First-principles data

r2SCAN predicts that a free-standing 0.99 nm diameter [111] nanowire of Cu (#225) (42 atoms per unit cell) has a N_broken/N_bulk for bonds no longer than 3.03 Å in the ideal cut of 25 % and a fraction of undercoordinated atoms in the ideal bulk-cut structure of 71 %. r²SCAN ΔSCF on r²SCAN+rVV10 geometries gives an N atom (bonded to 2 C and Hf, and to Mo of the surface; one of 3 alike) of intact adsorbed Hf(NMe2)4 on bare (110)-oriented molybdenum surface (at a coverage of 0.89/nm²) (remark: not checked against measurements) a N 1s core-level shift relative to N bonded to 2 C and Hf in gas-phase Hf(NMe2)4 (adsorbate-free surface's work function added) of 0.40 eV, an initial-state N 1s CLS (ref.: N bonded to 2 C and Hf in gas-phase TDMAHf, work function Φ of the adsorbate-free surface added) of 2.57 eV and a final-state (screening) part of the N 1s shift (relative to N bonded to 2 C and Hf in gaseous Hf(NMe2)4, after adding the adsorbate-free surface's work function) of -2.17 eV. rev-vdW-DF2 gives the reaction HI* → H* + I* on Al-terminated θ-CuAl2(001) precovered with 13.7 O per nm² (1.46 nm² cell) (remark: the layer has a lower arrangement that the search missed; the barrier may be far too high, as the path may not begin at the reactant's lowest pose; the saddle has no imaginary mode on a rigid slab; the surface itself rearranges; counts from the reactant's rearranged layer; the top may be too high, as its layer is in a higher form than the reactant's; may include a further rebuilding of the surface; the saddle is mainly another motion than the bond's breaking) a breaking I-H bond distance at the TS of 1.72 angstrom, a Q_ads^TS (Bader, net) of -0.18 e and a ZPE correction to E_a,fwd of -0.03 eV. r²SCAN+rVV10 predicts that the reaction Si-Si + HF → Si-F + H-Si of one molecule with one Si-Si bond in hydrogenated amorphous silicon, with 10% H (modelled as H12Si108) (at one 2.36 Å bond picked as typical, with the attacked Si bonded to 4 Si, and the leaving Si to 4 Si at angles of 88°, 102° and 111° to the bond, in the product) (remark: a learned potential made the glass; other bonds change too) has a Bader effective charge of the Si being attacked of 1.02 e, a Bader charge of the leaving silicon of 0.42 e, a net Bader charge on the reacting molecule's F of -0.90 e and a QTAIM charge of the transferred H atom of -0.65 e. ωB97M-V/C-PCM//B3LYP-D4 predicts that the aqueous oxidation of the Si-Si bond of SiH2(SiH3)-SiH3 (a cluster model of silicon) by H2O2 with H3O⁺ (3 additional explicit water molecules, 1 M preassociated etchant, single-step oxidation) (remark: this method missed its lab check; the change with temperature is unreliable; probably too high, as this functional overestimates saddles with a long O-O bond) has a log10 k (Eyring, per bond, k in s⁻¹, 80 °C, 1 M preassociated etchant) of -8.5. r²SCAN+rVV10 gives the reaction Zn-O + H2O → Zn-OH + H-O of one molecule with one Zn-O bond in amorphous phase of Zn2SiO4 (single 1.93 Å bond chosen for low E_TS, 4 O around the attacked Zn, 1 Si and 2 Zn around the leaving O, whose other bonds make 107° and 117° with this one) (remark: a learned potential made the glass; other bonds change too; the attacked bond doesn't fully break) a ΔE_ZPE for the reaction (starting from the free gas and the empty glass) of 0.13 eV. optB88-vdW//rev-vdW-DF2 predicts that the reaction Rh(C2H4)Cl2* → RhCl2* + C2H4* on Al/Rh-terminated RhAl(110) (remark: the same calculation in rev-vdW-DF2 missed its lab check; DFT didn't follow the whole path) has a barrier height from the adsorbed reactant to the transition state of 0.57 eV. r²SCAN+rVV10 gives (benzene)(1,3-cyclohexadiene)ruthenium adsorbed on bare Ru(0001) (molecular adsorption, coverage 0.99 nm⁻²) (remark: partly dissociated, with a bond stretched by over 18%; at best metastable, as a reacted form is lower in r2SCAN+rVV10) a shortest bond from adsorbate Ru to surface Ru of 2.64 angstrom, a shortest adsorbate–surface C–Ru distance of 2.15 angstrom, a shortest adsorbate–surface H–Ru distance of 1.81 angstrom, a largest change in Ru-C bond length on adsorption of 0.948 angstrom, a largest change in C-H bond length on adsorption of 0.127 angstrom and a largest C-C bond length change upon adsorption of 0.078 angstrom. RPA+rSE@PBEsol//r²SCAN+rVV10 predicts that H2S adsorbed on Si(110), with one H on each top Si atom (coverage 0.80 per nm², intact) (remark: not checked against measurements) has an adsorption energy, defined as E(adsorbate/surface) − E(surface) − E(free adsorbate) of -0.15 eV. HSE06-D3(BJ)//r²SCAN+rVV10 predicts that the reaction [C2H3O2]* + MoO2Cl2 → Cl* + [C2H3O2]MoO2Cl at a full inhibitor layer of acetic acid (bound by AcOH + OH* → C2H3O2* + H2O; 3.4 per nm²) on amorphous SiO2 film surface with an areal OH density of 4.1/nm² (A = 1.45 nm² per cell) (remark: not checked against measurements; one patch of a glass that a learned potential made; the by-product is still bonded; the slab has a lower form) has a reaction energy from separated reactants to an intermediate with the byproduct still bound of 0.26 eV. rev-vdW-DF2 gives iPr-amd adsorbed on Ni/Si-terminated NiSi(111) (iPr-amd: N,N'-diisopropylacetamidinate) a shortest C-Si distance (adsorbate C, surface Si) of 2.01 angstrom, a shortest N-Si distance (adsorbate N, surface Si) of 1.75 angstrom, a C-C bond length of the adsorbed species of 1.53 angstrom and a length of the longest C-N bond within the adsorbed species of 1.49 angstrom. B2GP-PLYP-D3(BJ)//ωB97X-D3(BJ) predicts that the gas-phase electron-impact dissociative ionization e + CH2FCH=CH2 → H⁺ + CHFCHCH2 + 2e (parent molecule: 3-fluoropropene) (remark: this method's mean absolute error is over its lab check's limit) has a thermochemical threshold E_th(0 K) of 17.08 eV. r2SCAN gives a Ga atom (bonded to 4 O at 1.81 to 1.91 Å) (the 2nd highest in coupling of 3 such) in InGaZnO4 in a low-density amorphous state at 4.75 g/cm³ (quenched structure 6, no defects) (remark: such values missed their lab check; a learned potential made the glass; the sign means little, as η is near 1) a NQCC C_Q for Ga-71 of 14.7 MHz and a quadrupolar asymmetry of 1. r²SCAN-D4//ωB97X-D3(BJ) predicts that the gas-phase DEA pathway from NbO(NH2) to the fragment anion NH2⁻ and its neutral counterpart NbO (remark: not checked against measurements) has a thermochemical threshold E_th(0 K) of 3.02 eV. r2SCAN predicts that the N_i-P_C complex in 4H-SiC (4H polytype, charge 0, on the C site with 4 Si at 1.88 to 1.90 Å, atom: N with 1 C at 1.44 Å and 3 Si at 1.65 to 2.06 Å, part of the defect) has a net Bader charge on N in the ground state of -1.88 e. PBEsol on r²SCAN geometries predicts that Ni migration by the vacancy mechanism in HfN (Fm-3m) (on Hf's site, paired with a vacancy of Hf) (remark: not checked against measurements; activation energies built on it missed their lab check) has a migration barrier in all three dimensions of 2.92 eV and a highest saddle-point energy for solute jumps, relative to the most stable solute–vacancy pair of 2.92 eV. LAK on r²SCAN geometries predicts that an In atom (bonded to 6 O; 2.75 Å from the defect) at an O vacancy (charge 0; the missing O was bonded to 3 In and 1 Ga; nearest metals Ga at 1.7 Å, In at 2.0 Å, In at 2.5 Å, In at 2.7 Å and In at 3.2 Å) in amorphous InGaO_x (In/Ga = 1/1) (remark: such values missed their lab check, which had only other elements; a learned potential made the glass; it may ionize in a larger cell) has a nuclear quadrupole interaction constant C_Q(¹¹⁵In) of -192 MHz. r²SCAN-D4//ωB97X-D3(BJ) gives the gas-phase ion-pair formation e⁻ + NiCl2(SMe2) → NiCl2⁻ + Me2S⁺ + e⁻ (remark: not checked against measurements) a thermochemical threshold E_th(0 K) of 6.93 eV. r2SCAN gives polar orthorhombic (Pca21) HfO2 with Gd on 6.25% of the cation sites and compensating vacancies on 1.56% of the O sites ((001) film, ε_xx = ε_yy = -1%, single SQS cell (Hf30Gd2O63)) (remark: not checked against measurements; 4f levels left out) a calculated electronic band gap (counting any defect levels) of 3.88 eV. HISS + one-dimensional multiphonon theory with HSE06 coupling gives the Sn_Si defect in Si2N2O (#36) (N↑ − N↓ equivalent to 1 μB at q = -1 and 0 μB at q = -2) (remark: one charge is never the lowest (negative U); one vibration describes it poorly; such values missed their lab check badly, and real capture can be far faster) a direct non-radiative multiphonon capture cross-section for electrons at room temperature, defect initially in charge state -1 of 3.2e-18 cm². r²SCAN on HSE06 geometries predicts that the Va_Al defect in theta-Al2O3 (charge -1, spin 1, on the Al site with 4 O at a mean 1.77 Å, about C2h symmetry, nucleus: Al with 6 O at 1.89 to 1.96 Å, part of the defect, 3.61 Å from the atom with the most spin) (remark: the isotropic part lacks core polarization) has an isotropic component of the aluminum-27 hyperfine interaction of -1.35 MHz and a ²⁷Al dipolar hyperfine coupling b (A_∥ = a_iso + 2b) of 0.39 MHz. r2SCAN gives LuTe3 (#63) (cell edges ordered a < c < b) (remark: without dispersion, so weakly bound layers or chains may lie too far apart) a cell length a of 4.301 angstrom, a b-axis length of 25.974 angstrom and a c of 4.302 angstrom. r²SCAN+rVV10 gives one Y atom on free-standing graphene with a divacancy whose 4 rim atoms are replaced by N (where it lands, in a periodic sheet of 70 atoms) a WF, atom side of 2.71 eV. transition-state theory on HSE06-D3(BJ)//r²SCAN+rVV10 with a ωB97M-V cluster correction gives the etch step (*N)2(*NH)SiF + FNO(g) → (*N)2SiF2 + *NH(NO) (FNO breaking the Si-N back bond (to *NH)) on β-Si3N4(0001) surface with 6.0 NH2 and 6.0 NH groups per nm² (surface area of 1.50 nm² per cell) (remark: r2SCAN+rVV10 missed its lab check on barriers; a lower path may exist) a log10 r (r in s⁻¹ per free site) from the gas phase at 1 Torr, 25 °C of -21.7, a log10 r (r in s⁻¹ per free site) from the gas phase at 1 Torr, 250 °C of -12.4, a log10 r (r in s⁻¹ per free site) from the gas phase at 1 Torr, 600 °C of -7.3 and a log10(k/s⁻¹) from the adsorbed state at 25 °C of -12.0.